Computed values

ordered AlAs$_{0.25}$P$_{0.75}$ (space group Pmm2, No. 25) by rSCAN (remark: doubtful: it includes the strain energy of another functional's geometry) -> enthalpy of formation -0.74 eV/atom
Cu3PSe4 (space group P-43m) by r2SCAN meta-GGA -> enthalpy of formation -0.17 eV/atom
N$_3$Ta$_2$V (space group P$\bar{6}$2c, No. 190) by HSE06 hybrid DFT -> enthalpy of formation -1.20 eV/atom
Ca$_2$F$_2$FeO$_2$ (space group I4/mmm, No. 139) by r2SCAN-L (remark: doubtful: it includes the strain energy of another functional's geometry) -> enthalpy of formation -2.97 eV/atom
CaH$_2$ (calcium hydride) (space group Fm$\bar{3}$m, No. 225) by PET-OMAD-S (machine-learned potential) -> enthalpy of formation -0.60 eV/atom [observed: CaH2 (orthorhombic, Pnma): formation enthalpy -186 kJ/mol]
TlLiZn3O4 (space group Cm) by MACE-MPA-0 (machine-learned potential) -> enthalpy of formation -1.41 eV/atom
Ag$_5$AuIn$_2$ (space group I4/mmm, No. 139) by PET-OMAD-S (machine-learned potential) -> enthalpy of formation -0.07 eV/atom
ScNb2B6 (space group P6/mmm) by PET-OMat-S (machine-learned potential) -> enthalpy of formation -0.83 eV/atom
B8 aluminum arsenide by RPA@r2SCAN -> enthalpy of formation -0.35 eV/atom [observed: AlAs (F-43m): formation enthalpy -116.3 kJ/mol (298.15 K)]
As$_2$Mg$_2$Sr (space group I4/mmm, No. 139) by PBEsol+D3 (remark: doubtful: it includes the strain energy of another functional's geometry) -> enthalpy of formation -0.87 eV/atom
AuTa (space group P4/nmm, No. 129) by r2SCAN+rVV10 (remark: doubtful: it includes the strain energy of another functional's geometry) -> enthalpy of formation -0.09 eV/atom
C$_2$Sc$_3$ (space group P$\bar{3}$m1, No. 164) by GGA-PBEsol -> enthalpy of formation -0.50 eV/atom
GaSc$_3$ (space group I4/mmm, No. 139) by GGA-PBEsol -> enthalpy of formation -0.30 eV/atom
AgAlS$_2$ (silver aluminium sulfide) (space group P$\bar{4}$m2, No. 115) by RPA@r2SCAN -> enthalpy of formation -0.99 eV/atom
PdPtScZn (space group I$\bar{4}$m2, No. 119) by RPA@r2SCAN -> enthalpy of formation -0.94 eV/atom
ordered TaSe$_{0.75}$S$_{1.25}$ (space group P3m1, No. 156) by r2SCAN+D3(BJ) -> enthalpy of formation -1.13 eV/atom
Bi$_2$Hg$_3$I$_2$ (space group P$\bar{1}$, No. 2) by vdW-DF3-opt2 -> enthalpy of formation -0.23 eV/atom
CaAu2In (space group Fm-3m) by TPSS -> enthalpy of formation -0.57 eV/atom
CsKRb2Mg4P4 (space group I4mm) by vdW-DF2 -> enthalpy of formation -0.77 eV/atom
Al$_4$HfNb (space group F$\bar{4}$3m, No. 216) by r2SCAN meta-GGA -> enthalpy of formation -0.44 eV/atom
Ag$_4$PdSn (space group C2/m, No. 12) by r2SCAN meta-GGA -> enthalpy of formation -0.07 eV/atom
CuAu-type copper gallium disulfide by DFT-LDA -> enthalpy of formation -0.69 eV/atom
ZnO$_2$ (zinc peroxide) (space group Pa$\bar{3}$, No. 205) by SCAN+rVV10 -> enthalpy of formation -0.99 eV/atom [observed: formation enthalpy -300 kJ/mol]
ScSi$_4$TiZr$_4$ (space group P4/m, No. 83) by r2SCAN+SOC (remark: doubtful: it includes the strain energy of another functional's geometry) -> enthalpy of formation -0.88 eV/atom